amorphous InGaZnO₄, O atom (bonded to 1 In and 2 Ga; 3.47 Å from the defect) at interstitial H (charge -1; as H on metal; nearest metals Zn at 1.7 Å, Zn at 1.7 Å, Ga at 2.8 Å, Zn at 3.4 Å and Ga at 3.5 Å) by DFT (r2SCAN) (remark: not checked against measurements; a learned potential made the glass; usually not the lowest form at this charge; includes a lasting rearrangement of the glass; without the cell's charged background, about 0.2 eV higher per unit of positive charge; with the core hole its sign may differ) → initial-state chemical shift of the O 1s binding energy from its mean in the defect-free film -0.04 eV, initial-state O 1s core-level binding energy shift relative to the same atom in the defect-free structure 0.20 eV
amorphous SiO₂ surface with an OH density of 4.1 nm⁻², reaction O-H* + Hf(NMe2)4 → O-Hf(NMe2)3* + HNMe2 (Hf(NMe2)4 = tetrakis(dimethylamido)hafnium) at a full inhibitor layer of tris(dimethylamino)(methyl)silane (bound by SiMe(NMe2)3 + H* → SiC5H15N2* + C2H7N; 1.4 per nm²), less one molecule per cell,, 1.45 nm² cell, gas at 10 Pa by transition-state theory on HSE06-D3(BJ)//r2SCAN+rVV10 (remark: not checked against measurements; an upper limit; one patch of a glass that a learned potential made; other bonds change too; the slab has a lower form; with estimated vibrations) → Arrhenius activation energy for desorption of the gaseous product at 250 °C 0.55 eV, common logarithm of k_des in s⁻¹ for the volatile product at 250 °C 11.5